With r2SCAN, we obtain for an excess Y atom in non-crystalline Ru₅₀Ta₅₀ (atom relaxed after insertion at the largest voids, unweighted mean over sites) (remark: a learned potential made the glass) a q_Bader(Y) at the energy minimum of 1.47 e, a V_Bader(Y) at the energy minimum of 13.5 Å^3, a local moment on the Y atom at its resting site of 0.0 Bohr magnetons and a separation of the yttrium atom from its closest neighbor in the relaxed state of 2.68 Å. Calculations on the Hᵢ–Oᵢ complex in bixbyite yttrium oxide (defect charge of -1) with r2SCAN yield a Bader partial charge q on one yttrium atom lying 4.6 Å from the defect center of 2.19 e, a Bader partial charge q on one yttrium atom lying 4.7 Å from the defect center of 2.20 e and a Bader partial charge q on one yttrium atom lying 4.8 Å from the defect center of 2.20 e. With r2SCAN, we obtain for the F(O)–Y(Ti) complex in anatase titanium dioxide [I4₁/amd] (charge 0, atom: Y with 5 O at 2.12 to 2.23 Å and 1 F at 2.25 Å, part of the defect) a net Bader charge on Y in the ground state of 2.25 e. With r2SCAN, we obtain for an excess Y atom in non-crystalline Ta₃₆Si₁₄N₅₀ (atom relaxed after insertion at the largest voids, unweighted mean over sites) (remark: a learned potential made the glass) a q_Bader(Y) at the energy minimum of 1.96 e, a V_Bader(Y) at the energy minimum of 13.0 Å^3, a local moment on the Y atom at its resting site of 0.0 Bohr magnetons and a separation of the yttrium atom from its closest neighbor in the relaxed state of 2.19 Å.